First-principles data

Formula & System & Method & Remark & Oxygen-17 quadrupolar coupling C_Q [MHz] & η (EFG) \\
\hline
low-density a-InGaZnO4 (ρ = 5.24 g/cm³) & O atom (bonded to 2 In and 2 Zn; 3.77 Å from the defect) at an O vacancy holding two H (charge +2; as one H on metal and a hydroxyl; the missing O was bonded to 2 In and 2 Zn; nearest metals Zn at 1.9 Å, Zn at 2.0 Å, In at 2.3 Å, In at 2.7 Å and Ga at 3.5 Å) & r²SCAN & such values missed their lab check; a learned potential made the glass & 4.49 & 0.33 \\